an O vacancy with added 2 F near the interface of monoclinic HfO2(001) on amorphous SiO2 (2.0 Å into the amorphous SiO2 from interface 1) was studied in r²SCAN (remark: one site in one model; not checked against measurements), where its binding energy (positive if bound) relative to 2 free F atoms (Fermi level at the VBM of monoclinic HfO2) equals 5.52 eV and its binding energy (positive if bound) relative to 2 free F atoms (Fermi level at mid-gap of monoclinic HfO2) equals 10.10 eV.